r²SCAN predicts that hexagonal CoCu7 (P-6m2) (in the AgCu7 lattice) has a density of states within about 0.2 eV of the Fermi energy of 0.520 states/eV per atom, a spin polarisation in the vicinity of the Fermi level of -40.73 % and a largest single-site spin moment (m_max) of 1.978 μ_B. r²SCAN predicts that hexagonal Sr3PtIn3Sn2 (P-62m) has a density of states within about 0.2 eV of the Fermi energy of 0.372 states/eV per atom.